{"formula": "Ru GB diffusion, Σ5 (001) twist boundary in fcc Rh", "xc": "DFT-PBEsol", "remark": "the same calculation in r2SCAN missed its lab check", "E(substitutional Ru) − E(most stable Ru state there) [eV]": 0.00, "excess energy of the Ru_Rh–V_Rh defect complex over the most favorable Ru state there [eV]": 1.49, "Ru interstitial(cy) energy relative to the Ru ground-state configuration there [eV]": 1.81}